| Crystal | Symmetry | System | Theory | Remark | μ_Mn of the defect atom (local, > 0 if aligned with the cell moment) [Bohr magnetons] |
|---|---|---|---|---|---|
| cubic CoSi (cobalt monosilicide) | P2_13, #198 | Mn at the Si position (Mn_Si) | PBEsol | - | 3.00 |
| Mo | Im-3m | Mn on Mo's site | PBEsol | it's magnetic in only some functionals | 2.33 |
| W | Im-3m | Mn on W's site | RPBE | it's magnetic in only some functionals | 2.56 |